Computed values

Ce2NiRh5B2 in I4/mmm by PBEsol+SOC -> calculated band gap Eg 0.0 eV
RhNi2Cu2Al5 in P4mm, No. 99, +1% biaxial strain in the (001) plane, other dimensions held by AM05 -> calculated band gap Eg 0.0 eV
Hg2Cd3S4Se in I-4m2, on the lattice of Hg2Mg3S4Se by sX-LDA -> calculated band gap Eg 1.1 eV
CaPdO3 in P63/mmc by HSE06 -> calculated band gap Eg 3.1 eV